Computed values

alpha-Al2O3 (R-3c), vacancy of Al, charge +1, spin 1, about C1 symmetry, nucleus: Al with 6 O at 1.82 to 1.98 Å, 1.93 Å from the atom with the most spin; HSE06 (remark: the state is in doubt; the isotropic part lacks core polarization); principal ²⁷Al hyperfine value (smallest in size) -11.2 MHz; principal ²⁷Al hyperfine value (middle in size) -13.0 MHz; principal ²⁷Al hyperfine value (largest in size) -13.3 MHz
wurtzite AlN (P6_3mc, no. 186), hydrogen interstitial neighboring the hydrogen interstitial, charge -1, spin 1/2, about C3v symmetry, nucleus: Al with 4 N at 1.84 to 1.91 Å, 3.97 Å from the atom with the most spin, mean of 3 alike; HSE06 (remark: this charge is never the stable one; the isotropic part lacks core polarization); principal ²⁷Al hyperfine value (smallest in size) 36.8 MHz; principal ²⁷Al hyperfine value (middle in size) 36.8 MHz; principal ²⁷Al hyperfine value (largest in size) 48.4 MHz